Computed values

Calculations on Sb substituting for Pb in Pb2HfTiO6 (I4mm) (1 in 8) with AM05 (remark: doubtful: the moment doesn't fit the electron count, so bands are partly filled on this k-mesh) yield a calculated widest band gap in the vicinity of the Fermi level of 2.413 eV and a calculated ε(lowest unoccupied) − ε(highest occupied) of 0.000 eV.

Calculations on the (11-20) surface of HgCd2S2Se (P3m1) (8.5 Å film) with DFT-PBE yield a mean nearest-neighbour (NN) spacing of 2.542 Å, a slab thickness between the outermost nuclei of 7.217 Å and a min. internuclear distance of 2.494 Å.

Calculations on an atomically thin sheet of Ga2TeSe (No. 160) (3 layers) with PBEsol+D3(BJ) (remark: doubtful) yield an IP of 4.55 eV.

Calculations on a (001) thin film of TiSi (about 10 Å thick, with Al for the outermost Si) with DFT-PBE yield a mean nearest-neighbour (NN) spacing of 2.503 Å, a thickness d from the bottommost to the topmost atom of 9.705 Å and a shortest interatomic distance between a substituted site and the remainder of the film of 2.517 Å.

Calculations on a (0001)-oriented surface of AlSc3 (No. 194) (9.9 Å film) with r2SCAN+rVV10 yield an average DOS within approximately ±0.2 eV of the Fermi level of 1.443 states/eV per atom.

With DFT-PBE, we obtain for ZrCdO3 (No. 161) (remark: doubtful: it includes the strain energy of another functional's geometry) a formation energy of -2.44 eV per atom.

Calculations on the (100) surface of GeAs (I4mm) (13.1 Å film) with DFT-PBE yield an electron work function of 4.78 eV.

With DFT (LDA), we obtain for the (11-20) surface of Al5As4Sb (R3m) (8.2 Å film) an EA of 4.49 eV.

With DFT-PBEsol, we obtain for a (1 0 0)-oriented surface of HfO2 (No. 29) (10.4 Å film) an IP of 7.20 eV.

With r2SCAN+SOC, we obtain for GaRhTh (No. 189) an average DOS within approximately ±0.2 eV of the Fermi level of 0.589 states/eV per atom.

With DFT-r2SCAN, we obtain for neutral Al on the Cl site in a sheet of AlCl3 (32-atom cell) a thickness d from the bottommost to the topmost atom of 2.827 Å, an average outward movement of the atoms coordinating the defect site of 0.154 Å and a largest atomic shift in the host crystal of 0.414 Å.

With DFT-PBE, we obtain for a neutral N vacancy (next to 6 Mo) in Mo3WN4 (No. 187) (32-atom cell, from the pure elements) a ΔEf of 1.31 eV.

With PBEsol+D3(BJ), we obtain for a neutral Sb-on-Al antisite (next to 3 As and 1 Sb) in In4Al2As3Sb3 (P1) (24-atom cell, from the pure elements) (remark: doubtful: it includes the strain energy of another functional's geometry) a ΔEf of 1.28 eV.

With PBE+D3(BJ), we obtain for In5P2AsSb2 (Cm) (remark: doubtful: it includes the strain energy of another functional's geometry) a formation energy of -0.11 eV per atom.

Calculations on a (0 0 1)-oriented surface of Sn2Ni3Sb2 (No. 12) (10.1 Å film) with DFT (LDA) yield a mean nearest-neighbour (NN) spacing of 2.498 Å, a slab thickness between the outermost nuclei of 8.248 Å and a min. internuclear distance of 2.403 Å.

With DFT-r2SCAN, we obtain for P at the Si position (site 3 of 5) in 15R-SiC (1 in 20) a calculated widest band gap in the vicinity of the Fermi level of 2.113 eV and a calculated ε(lowest unoccupied) − ε(highest occupied) of 0.000 eV. When undoped SiC (15R, R3m) is measured, the band gap is 3.0 eV (indirect).

With DFT-PBEsol, we obtain for a neutral W-on-Mo antisite in TaWMoP3 (Amm2) (30-atom cell) an average outward movement of the atoms coordinating the defect site of 0.002 Å and a largest atomic shift in the host crystal of 0.004 Å.

Calculations on a sheet of MgZnSn6O8 with HSE06@PBE (remark: doubtful) yield an EA of 2.52 eV.

Calculations on Ni at the Rh position in Al4RhRu3 (No. 229) (1 in 4) with DFT-r2SCAN yield a substitutional energy of 0.76 eV.

With DFT-PBEsol, we obtain for NiPdGe (No. 31) a V/N of 13.1 A^3/atom.

With RPBE, we obtain for CdMgGe2O6 (No. 146) a hole conductivity effective mass (directional harmonic mean) of 2.447 m_e.

Calculations on a neutral Li interstitial in NiSi3P4 (Fmm2) (under +0.75% of biaxial strain in the (110) plane, 32-atom cell) with LAK yield a calculated widest band gap in the vicinity of the Fermi level of 0.577 eV and a calculated ε(lowest unoccupied) − ε(highest occupied) of 0.000 eV.

Calculations on InAlSb2 (No. 115) with DFT-PBE yield a ρ_calc of 4.825 g/cm3, a mean nearest-neighbour (NN) spacing of 2.751 Å, an average nearest-neighbor distance around Al (CN = 4) of 2.719 Å and an average nearest-neighbor distance around In (CN = 4) of 2.848 Å.

With PW91, we obtain for Al4Ni3 (No. 2) an average DOS within approximately ±0.4 eV of the Fermi level of 0.496 states/eV per atom.